DFT results

Mg3CdS4 [Pm-3m] was studied in DFT (r2SCAN), where its formation energy per atom equals -1.4 eV per atom.

The (10-13) surface of HfN2W [P63/mmc] was studied in DFT (r2SCAN), where its surface energy γ equals 1.4 J/m2.